Computed values

Q: What does HSE12 give for AuPd5Mg2Ca4As8 in P-42m (long dopant–dopant distance)?
A: The density of electronic states g(E) within roughly 0.4 eV on either side of the Fermi level is 0.288 states/eV per atom.

Task: estimate the PBEsol+SOC result for Ga2Ni3Mn in P-3m1.
Answer: density of electronic states g(E) within roughly 0.2 eV on either side of the Fermi level 0.593 states/eV per atom, maximum spin magnetic moment on a single atom 3.262 μ_B and max. abs. orbital moment on a single atom 0.014 μ_B

Task: estimate the MS-B86bl result for a (100)-oriented surface of Ga2In2Ba in I4/mmm (slab thickness = 4.7 Å) (remark: doubtful: it includes the strain energy of another functional's geometry).
Answer: surface formation energy 0.60 J m⁻²

Q: What does rev-vdW-DF2 give for the (100) surface of BaCuSi in P4/nmm (6.2 Å film) (remark: doubtful: it includes the strain energy of another functional's geometry)?
A: The surface formation energy is 0.72 J m⁻².

Q: What does GGA-PBEsol give for neutral Vac_N in FeMgCs2C6N6 in Fm-3m (32-site supercell)?
A: The average displacement of first-nearest-neighbor atoms away from the defect site is -0.081 Å and the maximum host-atom displacement is 0.148 Å.

Q: What does GGA-PBEsol give for a (010)-oriented surface of NbAgRb2S4 in Fddd (slab thickness = 13.5 Å)?
A: The calculated lowest direct bandgap is 1.689 eV.

Task: estimate the r²SCAN result for a neutral Nb-on-Ti antisite (site 2 of 2) in NbWTi2O8 in Cmm2 (24-atom cell).
Answer: density of electronic states g(E) within roughly 0.4 eV on either side of the Fermi level 0.376 states/eV per atom

Task: estimate the GGA-PBEsol result for Ti2VS3 in P6322.
Answer: E_form -1.41 eV per atom

Task: estimate the r²SCAN+rVV10 result for In_Pd in PdSrP in P213 (1 out of 8).
Answer: energy of substitution 1.67 eV

Q: What does BEEF-vdW give for neutral O_i in Cu4Pd5 in I4/mmm (27-site supercell)?
A: The density of electronic states g(E) within roughly 0.4 eV on either side of the Fermi level is 0.915 states/eV per atom.

Q: What does DFT-LDA give for a (0001) film of Fe7Ni2 (about 7 Å thick ({111} on the underlying cubic axes))?
A: The total magnetic moment per atom is 2.05 Bohr magnetons per atom.

Task: estimate the GGA-PBEsol result for neutral C_i in Cu2AgMg3 in P4/mmm (24-atom supercell, elemental reference states).
Answer: formation energy 1.77 eV